DFT results

hydroxylated monoclinic HfO2(-111), with 2.3 terminal OH and 2.3 bridging OH per nm², C atom (in C6H14O2Ti; bonded to H, O and 2 C; C-O 1.42 Å, C-C 1.52 Å) of the adsorbed product of the step O-H* + O-Ti(OiPr)3* → (O)2Ti(OiPr)2* + iPrOH (earlier: Ti(OiPr)4 binds at O-H and loses OiPr as iPrOH), coverage 0.76 per nm² by HSE06 ΔSCF on r²SCAN+rVV10 geometries (remark: not checked against measurements; the product may have lower forms) → core-level C 1s binding-energy shift (relative to C bonded to H, O and 2 C in gaseous Ti(OiPr)4) -0.12 eV